Calculated properties

r2SCAN gives tetragonal Co2PtPdSi2 (space group P4mm, No. 99) (remark: without LO-TO splitting) a top zone-centre optical mode of 434 cm-1.